DFT results

- Ag₂CdSiSTe₃ (Cm, monoclinic), Cm order with 50% unlike pairs: CAM-B3LYP calculated band gap 4.04 eV